Calculated properties

α-Ga2O3 in R-3c, phosphorus-on-oxygen substitution (PO), charge +5, P relaxed off the site, like an interstitial beside a vacancy, no free-carrier scattering, 1e20 defects/cm³, averaged over directions by PBEsol (partly with r2SCAN force constants) + T-matrix and Boltzmann transport (remark: the same calculation in r2SCAN missed its lab check on dopants that give free carriers; the defect's scattering is probably a little low) → κ_L at 200 K 12.9 W m-1 K-1, κ_L at 400 K 7.50 W m-1 K-1, κ_L at 600 K 5.50 W m-1 K-1
beta-Si3N4 in P63/m, sodium at an interstitial site (Na_i), charge +1, no free-carrier scattering, 1e20 defects/cm³, averaged over directions by HSE06 (partly with r2SCAN force constants) + T-matrix and Boltzmann transport (remark: the same calculation in r2SCAN missed its lab check on dopants that give free carriers; the defect's scattering is probably a little low; this method makes the pure crystal's conductivity far too high; rough, as an atom is too loosely held to be harmonic) → κ_L at 200 K 233 W m-1 K-1, κ_L at 400 K 109 W m-1 K-1, κ_L at 600 K 70.0 W m-1 K-1
cubic BP, aluminum at an interstitial site (Al_i), charge +2, 1 unpaired electron, no free-carrier scattering, 1e20 defects/cm³ by HSE06 (partly with r2SCAN force constants) + T-matrix and Boltzmann transport (remark: the same calculation in r2SCAN missed its lab check on dopants that give free carriers; leaves out scattering by the defect's spin or reorientation; from a small supercell, whose images affect the defect strongly; the force constants are rough) → κ_L at 200 K 400 W m-1 K-1, κ_L at 400 K 177 W m-1 K-1, κ_L at 600 K 124 W m-1 K-1
4H-SiC in P63mc, sodium-on-carbon substitution (NaC), 4H polytype, hexagonal (h) C site, charge +2, 1 unpaired electron, Na relaxed off the site, like an interstitial beside a vacancy, no free-carrier scattering, 1e20 defects/cm³, averaged over directions by r2SCAN + T-matrix and Boltzmann transport (remark: this method missed its lab check on dopants that give free carriers; the defect's scattering is probably a little low; leaves out scattering by the defect's spin or reorientation; may not be converged in the phonon mesh) → κ_L at 200 K 225 W m-1 K-1, κ_L at 400 K 113 W m-1 K-1, κ_L at 600 K 81.4 W m-1 K-1
GaInZnO4 in R3m, platinum-on-gallium substitution (PtGa), ordered model, neutral, 1 unpaired electron, 1e20 defects/cm³, averaged over directions by HSE06 (partly with r2SCAN force constants) + T-matrix and Boltzmann transport (remark: the same calculation in r2SCAN missed its lab check; leaves out scattering by the defect's spin or reorientation; the real, disordered material conducts heat much less well) → κ_L at 200 K 25.7 W m-1 K-1, κ_L at 400 K 12.6 W m-1 K-1, κ_L at 600 K 8.55 W m-1 K-1